Calculated properties

| Formula | Space group | Case | Theory | Remark | Result |
|---|---|---|---|---|---|
| cubic Y2O3 | - | nitrogen–vacancy defect pair (N_O–V_O), charge +2, spin 1/2, about C1 symmetry, nucleus: Y with 5 O at 2.22 to 2.34 Å and 1 N at 2.39 Å, 2.39 Å from the atom with the most spin | DD-PBE0 on HSE06 geometries | the isotropic part lacks core polarization | isotropic HFCC of ⁸⁹Y 4.88 MHz; A_dip(⁸⁹Y) (A∥ = A_iso + 2A_dip) -0.66 MHz |
| alpha-quartz SiO2 | No. 154 | magnesium–sodium defect pair (Mg_Si–Na_i), q = 0, S = 1/2, approximately C1 symmetry | DD-PBE0 on HSE06 geometries | - | sum of Mg atomic spin populations -0.01 electrons; sum of Na atomic spin populations 0.00 electrons; sum of O atomic spin populations 1.01 electrons; sum of Si atomic spin populations 0.00 electrons |
| amorphous SiO2 film with TiN(001) top and bottom electrodes and 1.7 × 10¹⁴ cm⁻² of extra oxygen | - | Ti atom (bonded to 5 N at 1.98 to 2.25 Å and 1 Si at 2.98 Å; 2.2 Å from the defect's centre; in the electrode's outer plane) at an O vacancy (2.0 Å into the amorphous SiO2 from the electrode's outer plane) in a stack | r²SCAN ΔSCF | atoms' shifts narrowly missed their lab check; one small model of the interface | Ti 2p3/2 core-electron binding energy (CEBE) from the Fermi level, with one-line calibration to experiment 455.02 eV; E_B(Ti 2p) − mean E_B(Ti 2p, defect-free electrode interior) -0.08 eV |
| reaction Ru(PhEt)(chd)* → Ru(cyclo[CH2CHCHCHCHCH])(PhEt)* + H* on Ru(0001) precovered with 7.5 CO per nm² | - | 1.59 nm² cell, PhEt: ethylbenzene, chd: 1,3-cyclohexadiene | harmonic transition-state theory on optB88-vdW//rev-vdW-DF2 | the same calculation in rev-vdW-DF2 missed its lab check on clean surfaces' barriers; may be too fast, as any rise to the separated fragments isn't counted | log10 of the forward rate coefficient in s⁻¹ at 200 °C 9.5; log10 of the forward rate coefficient in s⁻¹ at 300 °C 10.1; log10 of the forward rate coefficient in s⁻¹ at 400 °C 10.6 |
| interstitial oxygen near the interface between amorphous Al2O3 and bixbyite In2O3(001) | - | 2.7 Å into the amorphous Al2O3 from interface 2, bonded to 1 Al + 1 In + 1 O at charge +2, bonded to 3 Al at charge -2 | HSE06 | one site in one model; its depth differs with its charge | total spin magnetisation in charge state +2 0.00 μB; shortest bond distance from the O atom, to a neighboring O, charge state +2 1.451 Å; net atomic charge on the O atom from IAO population analysis, charge state +2 -0.43 e |
| rhombohedral LaAlO3 | R-3c | Ca on Al's site | DD-RSH-CAM | a charge may not be stable; this method missed its lab check on levels | emission FWHM at 300 K for electron capture in charge state 0 0.83 eV |
| polar orthorhombic HfO2 | No. 29 | carbon–nitrogen defect pair (C_O–N_O), charge -1, at a 4-fold site of O, C1 symmetry, local vibrational mode: the only one, mainly a stretch of Hf-C | RPBE at r²SCAN's lattice | its lab check passed, but had no case like this; may lie within the host's longitudinal optical band | ν_harm 797 cm⁻¹ |
| Ge at the Rh(111)/β-Si3N4(0001) coincidence interface | - | substituting at the most open Rh lattice site, areal density one solute per 1.56 nm², 25:3 cell matching, rotation angle 30°, Si3N4 in-plane strains of 2% and 2% | r2SCAN | not checked against measurements; an idealized interface, with no sites tried inside the Si3N4 | segregation energy from substitutional solution in bulk rhodium (negative when the solute is bound) -0.51 eV |
| bixbyite In2O3 | Ia-3 | As on O's site, net spin 0 μB at charge +5 and 1 μB at charge +4, in a metastable form at charge +5 | r2SCAN | it has rearranged away from the named sites; one charge is never the lowest (negative U); an unsure charge correction; such values missed their lab check | relaxation energy in charge state +5, from the equilibrium geometry of charge state +4 1.31 eV |
| I adatom on the Ni-terminated (100) facet of δ-Ni2Si, with lattice parameters b < a < c and 2.9 PF3 per nm² preadsorbed | - | surface cell area 1.05 nm² | RPBE//rev-vdW-DF2 | the same calculation in rev-vdW-DF2 missed its lab check on clean surfaces | adsorption energy ΔE_ads (exothermic negative) -2.17 eV; change in adsorption energy relative to the clean surface (positive = weaker binding) 0.37 eV |
| pristine Mo(110) | - | band of the antisymmetric deformation of CH3 bonded to C (4 modes per cell) at the reacting site after the step AlMe2(OiPr) → AlMe(OiPr)* + Me*, cell area 1.1 nm² | r²SCAN+rVV10 | such values missed their lab check in r2SCAN+rVV10; the product may have lower forms | intensity-weighted ⟨ν̃_harm⟩ 1471 cm⁻¹; harmonic wavenumber after deuteration (H → D) 1059 cm⁻¹ |
| amorphous Al3O3N | - | reaction Al-O + NH3 → Al-NH2 + H-O of one molecule with one Al-O bond, at one 1.98 Å bond picked for a low transition state, with the attacked Al bonded to 4 O and 1 N, and the leaving O to 3 Al at angles of 89° and 138° to the bond | rev-vdW-DF2 on r²SCAN+rVV10 geometries | barely checked against measurements; a learned potential made the glass; other bonds change too; probably about 0.2 eV too low, to judge by coupled cluster on molecules; the search is unsure in glasses with a metal; the attacked bond doesn't fully break; a higher saddle may lie on the way | TS energy (relative to the isolated molecule and bare glass) 1.30 eV |
| a free-standing (011) film of 8 cation layers cut from polar orthorhombic (Pca21) ZrO2 | - | polar axis c, with 3 × (O replaced by 2 F) on each face per 38 Å² cell | r²SCAN+rVV10 | not checked against measurements; includes the effect of the field from its faces' net charge; the bare film is only metastable | ΔE per O → 2 F exchange vs. the bare slab (HF in, H2O out, negative if favorable) -2.171 eV |
| wurtzite GaN | P63mc | Li on Ga's site next to interstitial Be, charge +1, spin 1/2, about Cs symmetry, nucleus: Ga with 4 N at 1.94 to 1.95 Å, 3.49 Å from the atom with the most spin | DD-PBE0 on HSE06 geometries | the isotropic part lacks core polarization | isotropic hyperfine parameter a(⁶⁹Ga) -12.8 MHz; ⁶⁹Ga anisotropic hyperfine parameter b (A∥ = a + 2b) 0.50 MHz |
| 2H-AlN | - | boron–calcium defect pair (B_Al–Ca_Al), charge +1, spin 1, about C1 symmetry, nucleus: Al with 4 N at 1.87 to 1.90 Å, 4.31 Å from the atom with the most spin | HSE06 | - | quadrupole coupling constant C_Q(²⁷Al) 6.67 MHz; η 0.43; site spin magnetisation (Voronoi-cell integration) -0.005 electrons; local s-channel spin population (PAW-sphere projection) -0.003 electrons; N_p↑ − N_p↓ in the atom's PAW sphere -0.006 electrons; d contribution to the site's PAW-sphere spin magnetisation 0.004 electrons |
| the gas-phase protolysis MoH2Cp2 + (CH3)2NNH2 → MoH(CH3N(CH3)NH)Cp2 + H2 | - | - | ωB97M-V//ωB97X-D3(BJ) | - | transmission coefficient κ (Eckart tunneling, highest TS, 100 °C) 1.3; transmission coefficient κ (Eckart tunneling, highest TS, 200 °C) 1.2; transmission coefficient κ (Eckart tunneling, highest TS, 300 °C) 1.1; transmission coefficient κ (Eckart tunneling, highest TS, 400 °C) 1.1 |